{"formula": "originally adsorbate-free Si(111) in the (2×2) adatom/rest-atom reconstruction, with 15.6 H nm⁻² added by adsorption", "case": "1.53 nm² surface cell", "xc": "r2SCAN+rVV10", "remark": "a rebuilt layer, which a real surface needn't reach; from a provisional projection", "bond-averaged H-Si ICOHP for added H atoms with Si coordination number 1 [eV]": -6.04, "mean H-Si bond order (ICOBI) for added H bonded to 1 Si": 0.95}